Calculated properties

When ThNiCH in Pmmm is calculated with DFT-PBEsol, the formation energy from the elements is -0.32 eV atom⁻¹.

We ran r²SCAN+rVV10 on BaCaNI in R3m and found that its formation energy from the elements is -1.33 eV atom⁻¹.